Calculated properties

* RbMgAgTe2 (I-4m2): DFT-r2SCAN calculated minimum direct band gap 2.059 eV